Computed values

When neutral V(Al) (site 6 of 6) in Al₃NP₂ (No. 156) (48-atom cell) is calculated with r2SCAN, the average nearest-neighbor outward relaxation at the defect site is 0.212 Å and the largest displacement magnitude among host-lattice atoms is 0.451 Å.
When a (100)-oriented surface of YbCeSe₃ (No. 63) (8.0 Å film) is calculated with HSE06, the calculated E_gap is 0.4 eV.
We ran r2SCAN on a (112̄0)-oriented surface of ordered Hf₂In₀.₅Ga₀.₅N (No. 187) (8.0 Å film) and found that its specific surface energy is 2.0 J/m2.
When the (001) surface of Rb2VSe5 (C2) (14.8 Å film) is calculated with HSE06 (remark: not the ground state), the electron affinity is 4.1 eV.